Calculated properties

At the DFT-r2SCAN level, an In atom (with a share of the trapped electrons; neighbours O at 2.09, 2.23, 2.31 and 2.42 Å; nearest metal Zn at 2.79 Å; 1.69 Å from the defect) at an O vacancy with one H 2.7 Å away (charge -1; as H on metal; the missing O was bonded to 2 In and 1 Zn; the metals nearest to the vacant site are Zn at 1.7 Å, In at 1.7 Å, In at 2.3 Å, Zn at 3.2 Å and In at 3.3 Å) in amorphous InGaZnO4 of low density (5.53 g/cm³) (remark: a learned potential made the glass; metals trap two of the electrons, and in HSE06 such forms are almost never as stable as charge +1) shows a Δns in the atomic sphere relative to the same atom without the defect of 0.16.